## neutral Rh atom interacting with a neutral Re atom in vacuum, lowest-energy electronic solution found, interaction potential in units of the bare nucleus–nucleus Coulomb energy
scalar-relativistic r2SCAN results
remark: not checked against measurements
screening function at an interatomic distance of 0.9 Å: 0.00723
screening function at an interatomic distance of 1 Å: 0.00478

## neutral C atom interacting with a neutral Br atom in vacuum, lowest-energy electronic solution found, interaction potential in units of the bare nucleus–nucleus Coulomb energy
scalar-relativistic r2SCAN results
remark: not checked against measurements
screening function at an interatomic distance of 0.4 Å: 0.116
screening function at an interatomic distance of 0.45 Å: 0.0936
screening function at an interatomic distance of 0.5 Å: 0.0766
screening function at an interatomic distance of 0.6 Å: 0.0531
screening function at an interatomic distance of 0.7 Å: 0.0382
screening function at an interatomic distance of 0.8 Å: 0.0274

## an isolated pair of neutral I and Tl atoms, lowest electronic state found, the interaction energy over the bare nuclei's repulsion
scalar-relativistic r2SCAN results
remark: not checked against measurements; lacks spin-orbit coupling, which matters here
screening function at an interatomic distance of 1.2 Å: 0.00300
screening function at an interatomic distance of 1.3 Å: 0.00213
screening function at an interatomic distance of 1.4 Å: 0.00152
screening function at an interatomic distance of 1.5 Å: 0.00108
screening function at an interatomic distance of 1.6 Å: 0.000761
screening function at an interatomic distance of 1.8 Å: 0.000348

## neutral Se atom interacting with a neutral Ta atom in vacuum, lowest-energy electronic solution found, interaction potential in units of the bare nucleus–nucleus Coulomb energy
scalar-relativistic r2SCAN results
remark: not checked against measurements
screening function at an interatomic distance of 0.35 Å: 0.0835
screening function at an interatomic distance of 0.4 Å: 0.0648
screening function at an interatomic distance of 0.45 Å: 0.0513
screening function at an interatomic distance of 0.5 Å: 0.0410
screening function at an interatomic distance of 0.6 Å: 0.0258
screening function at an interatomic distance of 0.7 Å: 0.0166

## neutral Nb atom interacting with a neutral La atom in vacuum, lowest-energy electronic solution found, interaction potential in units of the bare nucleus–nucleus Coulomb energy
scalar-relativistic r2SCAN results
remark: not checked against measurements; r2SCAN's free La atom has a configuration that isn't the lowest in CCSD(T)
screening function at an interatomic distance of 1.8 Å: 0.000161
screening function at an interatomic distance of 2 Å: -8.99e-05
screening function at an interatomic distance of 2.2 Å: -0.000179

## an isolated pair of neutral B and Al atoms, lowest electronic state found, the interaction energy over the bare nuclei's repulsion
scalar-relativistic r2SCAN results
remark: not checked against measurements
screening function at an interatomic distance of 0.07 Å: 0.637
screening function at an interatomic distance of 0.1 Å: 0.542
screening function at an interatomic distance of 0.125 Å: 0.476
screening function at an interatomic distance of 0.15 Å: 0.421
screening function at an interatomic distance of 0.2 Å: 0.340
screening function at an interatomic distance of 0.25 Å: 0.285

## an isolated pair of neutral C and O atoms, lowest electronic state found, the interaction energy over the bare nuclei's repulsion
scalar-relativistic r2SCAN results
remark: not checked against measurements
screening function at an interatomic distance of 0.05 Å: 0.722
screening function at an interatomic distance of 0.07 Å: 0.648
screening function at an interatomic distance of 0.1 Å: 0.556
screening function at an interatomic distance of 0.125 Å: 0.491
screening function at an interatomic distance of 0.15 Å: 0.433
screening function at an interatomic distance of 0.2 Å: 0.338

## neutral Sb atom interacting with a neutral Pb atom in vacuum, lowest-energy electronic solution found, interaction potential in units of the bare nucleus–nucleus Coulomb energy
scalar-relativistic r2SCAN results
remark: not checked against measurements; lacks spin-orbit coupling, which matters here
screening function at an interatomic distance of 1.2 Å: 0.00300
screening function at an interatomic distance of 1.3 Å: 0.00211
screening function at an interatomic distance of 1.4 Å: 0.00148
screening function at an interatomic distance of 1.5 Å: 0.00104
screening function at an interatomic distance of 1.6 Å: 0.000717
screening function at an interatomic distance of 1.8 Å: 0.000315

## neutral Y atom interacting with a neutral Te atom in vacuum, lowest-energy electronic solution found, interaction potential in units of the bare nucleus–nucleus Coulomb energy
scalar-relativistic r2SCAN results
remark: not checked against measurements
screening function at an interatomic distance of 1.4 Å: 0.00264
screening function at an interatomic distance of 1.5 Å: 0.00196
screening function at an interatomic distance of 1.6 Å: 0.00142
screening function at an interatomic distance of 1.8 Å: 0.000646
screening function at an interatomic distance of 2 Å: 0.000150
screening function at an interatomic distance of 2.2 Å: -0.000142

## neutral He atom interacting with a neutral Hg atom in vacuum, lowest-energy electronic solution found, interaction potential in units of the bare nucleus–nucleus Coulomb energy
scalar-relativistic r2SCAN results
remark: not checked against measurements
screening function at an interatomic distance of 1.4 Å: 0.00355
screening function at an interatomic distance of 1.5 Å: 0.00274
screening function at an interatomic distance of 1.6 Å: 0.00212
screening function at an interatomic distance of 1.8 Å: 0.00129
screening function at an interatomic distance of 2 Å: 0.000784
screening function at an interatomic distance of 2.2 Å: 0.000472

## neutral N atom interacting with a neutral Sn atom in vacuum, lowest-energy electronic solution found, interaction potential in units of the bare nucleus–nucleus Coulomb energy
scalar-relativistic r2SCAN results
remark: not checked against measurements
screening function at an interatomic distance of 1.6 Å: -0.000342
screening function at an interatomic distance of 1.8 Å: -0.000951

## neutral Pd atom interacting with a neutral Tl atom in vacuum, lowest-energy electronic solution found, interaction potential in units of the bare nucleus–nucleus Coulomb energy
scalar-relativistic r2SCAN results
remark: not checked against measurements
screening function at an interatomic distance of 0.4 Å: 0.0617
screening function at an interatomic distance of 0.45 Å: 0.0485
screening function at an interatomic distance of 0.5 Å: 0.0388
screening function at an interatomic distance of 0.6 Å: 0.0259
screening function at an interatomic distance of 0.7 Å: 0.0174
screening function at an interatomic distance of 0.8 Å: 0.0118

## neutral Sb atom interacting with a neutral Tl atom in vacuum, lowest-energy electronic solution found, interaction potential in units of the bare nucleus–nucleus Coulomb energy
scalar-relativistic r2SCAN results
remark: not checked against measurements; lacks spin-orbit coupling, which matters here
screening function at an interatomic distance of 1.2 Å: 0.00294
screening function at an interatomic distance of 1.3 Å: 0.00205
screening function at an interatomic distance of 1.4 Å: 0.00143
screening function at an interatomic distance of 1.5 Å: 0.00100
screening function at an interatomic distance of 1.6 Å: 0.000691
screening function at an interatomic distance of 1.8 Å: 0.000315

## neutral Si atom interacting with a neutral Cr atom in vacuum, lowest-energy electronic solution found, interaction potential in units of the bare nucleus–nucleus Coulomb energy
scalar-relativistic r2SCAN results
remark: not checked against measurements
screening function at an interatomic distance of 1 Å: 0.0131
screening function at an interatomic distance of 1.1 Å: 0.00899
screening function at an interatomic distance of 1.2 Å: 0.00610
screening function at an interatomic distance of 1.3 Å: 0.00411
screening function at an interatomic distance of 1.4 Å: 0.00272
screening function at an interatomic distance of 1.5 Å: 0.00171

## neutral O atom interacting with a neutral Cr atom in vacuum, lowest-energy electronic solution found, interaction potential in units of the bare nucleus–nucleus Coulomb energy
scalar-relativistic r2SCAN results
remark: not checked against measurements
screening function at an interatomic distance of 0.125 Å: 0.430
screening function at an interatomic distance of 0.15 Å: 0.376
screening function at an interatomic distance of 0.2 Å: 0.287
screening function at an interatomic distance of 0.25 Å: 0.222
screening function at an interatomic distance of 0.3 Å: 0.176
screening function at an interatomic distance of 0.35 Å: 0.143

## neutral Na atom interacting with a neutral Rb atom in vacuum, lowest-energy electronic solution found, interaction potential in units of the bare nucleus–nucleus Coulomb energy
scalar-relativistic r2SCAN results
remark: not checked against measurements
screening function at an interatomic distance of 0.5 Å: 0.0733
screening function at an interatomic distance of 0.6 Å: 0.0514
screening function at an interatomic distance of 0.7 Å: 0.0354
screening function at an interatomic distance of 0.8 Å: 0.0249
screening function at an interatomic distance of 0.9 Å: 0.0182
screening function at an interatomic distance of 1 Å: 0.0137

## neutral V atom interacting with a neutral Rb atom in vacuum, lowest-energy electronic solution found, interaction potential in units of the bare nucleus–nucleus Coulomb energy
scalar-relativistic r2SCAN results
remark: not checked against measurements
screening function at an interatomic distance of 0.25 Å: 0.183
screening function at an interatomic distance of 0.3 Å: 0.145
screening function at an interatomic distance of 0.35 Å: 0.116
screening function at an interatomic distance of 0.4 Å: 0.0908
screening function at an interatomic distance of 0.45 Å: 0.0722
screening function at an interatomic distance of 0.5 Å: 0.0587

## an isolated pair of neutral Ca and Cd atoms, lowest electronic state found, the interaction energy over the bare nuclei's repulsion
scalar-relativistic r2SCAN results
remark: not checked against measurements
screening function at an interatomic distance of 0.25 Å: 0.180
screening function at an interatomic distance of 0.3 Å: 0.143
screening function at an interatomic distance of 0.35 Å: 0.113
screening function at an interatomic distance of 0.4 Å: 0.0902
screening function at an interatomic distance of 0.45 Å: 0.0735
screening function at an interatomic distance of 0.5 Å: 0.0608

## neutral V atom interacting with a neutral Ni atom in vacuum, lowest-energy electronic solution found, interaction potential in units of the bare nucleus–nucleus Coulomb energy
scalar-relativistic r2SCAN results
remark: not checked against measurements; r2SCAN's free V atom has a configuration that isn't the lowest in CCSD(T)
screening function at an interatomic distance of 1.4 Å: 0.000774
screening function at an interatomic distance of 1.5 Å: 0.000337
screening function at an interatomic distance of 1.6 Å: 4.57e-05
screening function at an interatomic distance of 1.8 Å: -0.000283
screening function at an interatomic distance of 2 Å: -0.000422

## neutral Mo atom interacting with a neutral Sb atom in vacuum, lowest-energy electronic solution found, interaction potential in units of the bare nucleus–nucleus Coulomb energy
scalar-relativistic r2SCAN results
remark: not checked against measurements
screening function at an interatomic distance of 0.8 Å: 0.0158
screening function at an interatomic distance of 0.9 Å: 0.0111
screening function at an interatomic distance of 1 Å: 0.00802
screening function at an interatomic distance of 1.1 Å: 0.00587
screening function at an interatomic distance of 1.2 Å: 0.00430
screening function at an interatomic distance of 1.3 Å: 0.00314

## neutral Ar atom interacting with a neutral Ta atom in vacuum, lowest-energy electronic solution found, interaction potential in units of the bare nucleus–nucleus Coulomb energy
scalar-relativistic r2SCAN results
remark: not checked against measurements
screening function at an interatomic distance of 0.3 Å: 0.121
screening function at an interatomic distance of 0.35 Å: 0.0942
screening function at an interatomic distance of 0.4 Å: 0.0743
screening function at an interatomic distance of 0.45 Å: 0.0587
screening function at an interatomic distance of 0.5 Å: 0.0467
screening function at an interatomic distance of 0.6 Å: 0.0308

## an isolated pair of neutral Te and Cs atoms, lowest electronic state found, the interaction energy over the bare nuclei's repulsion
scalar-relativistic r2SCAN results
remark: not checked against measurements
screening function at an interatomic distance of 0.35 Å: 0.0865
screening function at an interatomic distance of 0.4 Å: 0.0692
screening function at an interatomic distance of 0.45 Å: 0.0558
screening function at an interatomic distance of 0.5 Å: 0.0457
screening function at an interatomic distance of 0.6 Å: 0.0304
screening function at an interatomic distance of 0.7 Å: 0.0214

## an isolated pair of neutral Ne and Au atoms, lowest electronic state found, the interaction energy over the bare nuclei's repulsion
scalar-relativistic r2SCAN results
remark: not checked against measurements
screening function at an interatomic distance of 2 Å: 0.000206
screening function at an interatomic distance of 2.2 Å: 0.000105
screening function at an interatomic distance of 2.4 Å: 5.12e-05
screening function at an interatomic distance of 2.6 Å: 2.24e-05
screening function at an interatomic distance of 2.8 Å: 7.23e-06

## neutral Li atom interacting with a neutral Pb atom in vacuum, lowest-energy electronic solution found, interaction potential in units of the bare nucleus–nucleus Coulomb energy
scalar-relativistic r2SCAN results
remark: not checked against measurements; lacks spin-orbit coupling, which matters here
screening function at an interatomic distance of 1.3 Å: 0.00481
screening function at an interatomic distance of 1.4 Å: 0.00359
screening function at an interatomic distance of 1.5 Å: 0.00257
screening function at an interatomic distance of 1.6 Å: 0.00175
screening function at an interatomic distance of 1.8 Å: 0.000549
screening function at an interatomic distance of 2 Å: -0.000223